Calculated properties

According to DFT (PBEsol), HgZn7S6Se2 (P3m1) has a mean electron mass of 0.14 m_e. According to DFT (PBEsol), Hf2ZrN4 (C2/m) has a mean electron mass of 0.58 m_e. At the DFT-LDA level, CsCl3 (R-3m) shows a mean electron mass of 0.79 m_e. At the r2SCAN+D3(BJ) level, ZnCdAl2Br8 (P1) shows a mean electron mass of 0.62 m_e. At the DFT (r2SCAN) level, Sc2LiCuO4 (R-3m) (1/1 SL) (remark: doubtful) shows a mean electron mass of 0.80 m_e. At the WC level, Ba2TaNO3 (Cmcm) (remark: doubtful) shows a mean electron mass of 0.27 m_e. At the EV93 level, Sr2HfZr2O8 (C2/m) shows a mean electron mass of 1.50 m_e. According to rVV10, Li2HfBr6 (P-31m) has a mean electron mass of 2.13 m_e. According to DFT (PBEsol), Zn6SSe2Te3 (P3m1) has a mean electron mass of 0.10 m_e. At the DFT-LDA level, Sr2MgBN3 (P4/mmm) shows a mean electron mass of 0.21 m_e. At the DFT (r2SCAN) level, PbCd3Se2Te2 (Amm2) shows a mean electron mass of 0.37 m_e. According to rev-vdW-DF2, CdZn3Te2S2 (Amm2) has a mean electron mass of 0.08 m_e. At the DFT (PBEsol) level, BaCa4Bi2O2 (Pmm2) (remark: doubtful: the gap is so narrow that the bands may be inverted) shows a mean electron mass of 0.12 m_e. According to AM05, CaHg2Zn2S5 (R3m) has a mean electron mass of 0.13 m_e. At the DFT (PBEsol) level, AgBSe2 (I-42d) shows a mean electron mass of 0.37 m_e. According to HSEsol, Cd2GeTe4 (I-4) has a mean electron mass of 0.13 m_e. At the DFT (r2SCAN) level, Ca2Bi2O7 (P-1) shows a mean electron mass of 0.35 m_e. At the DFT (PBEsol) level, SrAg2GeS4 (I222) (remark: doubtful: the gap is so narrow that the bands may be inverted) shows a mean electron mass of 0.24 m_e. At the DFT (r2SCAN) level, HfTiSi2C4 (P3m1) shows a mean electron mass of 0.61 m_e. According to DFT (r2SCAN), Ag2SOH2 (Pmn2_1) has a mean electron mass of 0.81 m_e. According to DFT (r2SCAN), Pb2HgSeS2 (C2/c) has a mean electron mass of 0.25 m_e. At the vdW-DF-C09 level, Rb2MgCdF6 (Fm-3m) shows a mean electron mass of 0.49 m_e. According to hybrid DFT (HSE06), LiNbRhTl (F-43m) has a mean electron mass of 2.86 m_e. According to mTASK, LiMgTeI (R3m) has a mean electron mass of 0.41 m_e. At the DFT (PBEsol) level, CdSb2 (Pna21) shows a mean electron mass of 0.11 m_e. According to GLLB-SC, PbCdSe2 (R-3m) has a mean electron mass of 0.21 m_e. At the TM level, InGaMo2O8 (P-3m1) shows a mean electron mass of 2.27 m_e. According to DFT-LDA, Mg6ZnO7 (I4/mmm) has a mean electron mass of 0.41 m_e. At the DFT (r2SCAN) level, ordered ZnSe0.5Te0.5 (I-42d) shows a mean electron mass of 0.12 m_e. According to WC, NaAlBiH (P6_3mc) has a mean electron mass of 0.06 m_e. At the DFT (PBEsol) level, ordered Na0.75Li0.25H (Pm-3m) shows a mean electron mass of 0.64 m_e. According to DFT (PBEsol), Ag2GaBTe4 (I-4) has a mean electron mass of 0.08 m_e.